compound, system, method, W(central)–O(leaving) bond length [Å], W-F bond length (entering group) [Å], angle subtended at the central atom by the added group and the leaving group [°]
intermediate (IM) on the aqueous-phase pathway for W–O bond breaking by HF in the WO₂(OH)-OWO₂OH cluster model of WO₃, "4 further explicit waters, etchant at 1 mol/L, a path on which the metal first binds the new group; at this point: with the bond whole and a new group other than water on the metal", B3LYP-D4/C-PCM, 1.884, 1.940, 151